Crystal & Symmetry & Case & Theory & Result & experiment \\
\hline
orthorhombic FeGaO$_3$ & - & - & hybrid DFT (HSE06) & calculated band gap 3.69 eV & band gap = 2.7 eV (approximate value, photocatalyst sample) \\
pyrochlore Y$_2$Hf$_2$O$_7$ & - & - & hybrid DFT (HSE06) & calculated least direct gap 4.81 eV & - \\
Th$_4$CS$_3$ & Cmmm & - & DFT (r2SCAN) & calculated band gap 0.00 eV & - \\
Sr$_2$Ag$_2$O$_5$ & Pna2$_1$ & (010) surface plane & r2SCAN+U+rVV10 & surface energy 0.92 J/m² & - \\
Ag4(SO4)Te & P213 & - & a photovoltaic cell's simulation (drift-diffusion, with HSE06's gap and AMSET on r2SCAN's bands) & cell efficiency under the lamp 16.2 %; fill factor under the lamp 72 %; short-circuit current per watt under the lamp 297 mA/W; open-circuit voltage under the lamp 0.76 V & - \\
CaMg$_3$O$_4$ & Cmmm & - & DFT (r2SCAN) & magnetic moment 0.00 μB per atom & - \\
spinel CdCr$_2$Se$_4$ & - & - & DFT (r2SCAN) & density 5.60 g/cm³; energy above competing phases -25 meV/atom; cohesive energy 3.43 eV/atom & density = 5.68 g/cm³ (spinel) \\
PaPd₂Sn & Fm-3m, no. 225 & - & DFT (r2SCAN) & formation energy -0.62 eV per atom & - \\
ordered ZnTe$_{0.5}$Se$_{0.5}$ & P$\bar{4}$m2 & - & hybrid DFT (HSE06) & bulk modulus in HSE06 54 GPa; shear modulus in HSE06 26 GPa; Young's modulus in HSE06 68 GPa; mean sound speed 2.465 km/s; shear modulus of the softest plane and direction 17.0 GPa & - \\
CrV$_3$O$_6$ & P1 & - & r2SCAN+U & volume 10.0 Å³ per atom & - \\
La$_{12}$Co$_6$Cu & Im$\bar{3}$ & - & r2SCAN+DMFT at 600 K with a fixed double counting, paramagnetic & paramagnet's gap by DMFT 0.0 eV; mass enhancement by DMFT 1.12; electronic heat capacity coefficient γ by DMFT, per formula unit 53.8 mJ/(mol K²); largest instantaneous local moment along one axis by DMFT 1.41 μB; paramagnet's largest lasting local moment along one axis by DMFT 0.12 μB & - \\
Cu$_2$SiS$_3$ & P2$_1$/c & - & DFT (r2SCAN) & volume 18.4 Å³ per atom & - \\
Ta$_4$Fe$_3$ & P6/mmm & - & DFT (r2SCAN) & density 14.12 g/cm³; energy above competing phases 17 meV/atom; cohesive energy 6.61 eV/atom; states at Fermi level 0.72 per eV per atom & - \\
Zr2TiN & Immm & double counting: fixed, bands: r2scan, kelvin: 600 & r2SCAN+DMFT at 600 K with a fixed double counting & magnetic ions' share of the states at the poorer edge of the gap by DMFT, taken as 0 if there is no gap or a wide band sets it 0.00 % & - \\
Rb$_2$Na$_2$CeO$_4$ & C2/m & - & hybrid DFT (HSE06) & calculated band gap 3.60 eV & - \\
YAl$_3$Ge$_3$ & P6$_3$/mmc & - & DFT (r2SCAN) & formation energy -0.32 eV per atom & - \\
In2VSe4 & P-3m1 & - & PBEsol with ACBN0's U's & mean U of the most electronegative anion's p shell by ACBN0 4.7 eV & - \\
Mn$_6$Co$_5$Ga & Cmmm & (010) surface plane & DFT (r2SCAN) & surface energy 2.02 J/m² & - \\
Mg$_2$Ni$_2$H$_5$ & P4/mmm & (001) surface plane, spin-paired calculation & DFT (PBEsol) & surface energy 1.08 J/m² & - \\
CoMnN$_2$ & R$\bar{3}$m & - & DFT (r2SCAN) & volume 8.4 Å³ per atom & - \\
high-temperature clinoenstatite (MgSiO$_3$) & - & - & r2SCAN+rVV10 & magnetic moment 0.00 μB per atom & - \\
Sr$_3$(AsO$_4$)$_2$ & R$\bar{3}$m & - & DFT (r2SCAN) & volume 13.9 Å³ per atom & - \\
anti-Ruddlesden-Popper Sr$_4$P$_2$O & - & - & r2SCAN+rVV10 & density 3.90 g/cm³; energy above competing phases -32 meV/atom; cohesive energy 4.34 eV/atom & - \\
NaInTe$_2$ & I4/mcm & - & GW (G₀W₀@r2SCAN) & calculated band gap 1.77 eV & - \\